compound & symmetry & theory & remark & bulk modulus B [GPa] \\
\hline
Ca2AuSi & Fm-3m & PBEsol & - & 56 \\
RbK3S2 & P-4m2 & PBEsol & - & 19 \\
AlRu2Sc2 & #71 & MACE-MPA-0 (machine-learned potential) & - & 126 \\
RbInO2 & R-3m & PET-OMAD-S (machine-learned potential) & - & 92 \\
FeB-type hafnium monoboride & - & PET-OMAD-S (machine-learned potential) & - & 176 \\
L12 PtCo3 & - & PBEsol & - & 236 \\
Sr2AlAsO6 & Fm-3m & HSE06 & - & 188 \\
NbW2Ta3 & #35 & MACE-MPA-0 (machine-learned potential) & - & 236 \\
PbGeSi4 & #44 & r2SCAN & - & 74 \\
ScLa4 & #166 & PBEsol & - & 30 \\
MnMgSi & #129 & rVV10 & not the ground state & 95 \\
CsLiTeBr5Cl & P1 & PBEsol & - & 11 \\
Sn4Co2Fe & #139 & r2SCAN & doubtful & 96 \\
MgGaPO & Pca21 & MACE-MPA-0 (machine-learned potential) & - & 81 \\
Ag2CdSiS3Te & Cm & PBEsol & - & 55 \\
Ni2CuSi & I4/mmm & PBEsol & - & 219 \\
CsSbTe2 & #160 & PBEsol & - & 28 \\
Al3Ga3B2P8 & #160 & PBEsol & - & 96 \\
V3MoW & Cmcm & PET-OMAD-S (machine-learned potential) & - & 210 \\
BaZnOTe & P63mc & MACE-MPA-0+D3(BJ) (machine-learned potential) & - & 49 \\
CuHf4N2S & #187 & PET-OMat-S (machine-learned potential) & - & 157 \\
Bi2Pd & Fm-3m & PET-OMAD-S (machine-learned potential) & - & 77 \\
TiSeHI & #160 & LDA & - & 49 \\
CaGeTe2 & #166 & PET-OMat-S (machine-learned potential) & - & 42 \\
Ba4O3F2 & #12 & PBEsol & - & 53 \\
Zn2Co3Hf & #123 & PBEsol & - & 180 \\
PtCuAl2 & Cm & PBEsol & - & 152 \\
TiZrGe & #189 & MACE-MPA-0 (machine-learned potential) & - & 141 \\
InAlGa4Ni6 & #139 & PBEsol & - & 167 \\
Ba4SbAs & #123 & PET-OMat-S (machine-learned potential) & - & 24 \\
Al4BAs4Sb & R3m & PBEsol & - & 71 \\
Ca2TaN3 & C2/c & PBEsol & - & 128 \\